1. yttrium scandate(10-11) [R-3], 18.2 Å film: HSE calculated electronic band gap 4.34 eV [expt.: YScO3 (amorphous): band gap 6.0 eV (film)]
2. Cu3Ni(100) [I4/mmm], 7.1 Å film: r²SCAN specific surface energy 1.98 J/m²
3. CoNi4Cu5 [C2/m]: r²SCAN unit cell dimension a 12.74 Å, cell length b 3.561 Å, c-axis length 4.986 Å, ρ 9.227 g cm⁻³, average distance from each atom to its closest neighbor 2.457 Å, angle β between the conventional lattice vectors a and c 103.4 °
4. scheelite YLF, substitutional hafnium on the yttrium site (Hf(Y)), 1 in 4: HSE unit cell dimension a 5.162 Å, c-axis length 10.63 Å, ⟨d_NN⟩ (dopant site, 8-fold coordination) 2.213 Å, per-atom volume change ΔV/V_0 -1.646 %
5. ScLaC [Pmmn], neutral carbon vacancy (V(C)), 36-atom cell: HSEsol (remark: doubtful: the average over energy may be far from the value at the Fermi level itself, and can even change the other way) DOS within ~0.4 eV of E_F 0.627 states/eV per atom
6. V2TaSi6 [C222]: GGA-PBEsol θ_D from the mean sound velocity 680.4 K
7. PbGe2Br6 [R-3m], neutral Br vacancy (site 1 of 3), 36-atom cell: r2SCAN+rVV10 total magnetic moment per cell 1 Bohr magnetons, maximum site-projected spin moment 0.153 Bohr magnetons
8. Ga3In3S2Te4 [Cm], free-standing 2D crystal, 3 layers: r2SCAN+D3(BJ) electron affinity χ 4.07 eV
9. Ca8BiSbTe4Br2 [C222]: PET-MAD-S 1.6+D3(BJ) (machine-learned potential) atomic volume 31.3 Å^3/atom
10. InPtMg(110) [F-43m], 8.9 Å film: PET-OMat-S (machine-learned potential) specific surface energy 0.78 J/m²
11. WAs2 [Cmc21], (010) surface, 17.6 Å film: LDA WF 4.98 eV
12. Cu2TeSe3 [Cc], (010) surface, 5.7 Å film: WC electron affinity χ 4.73 eV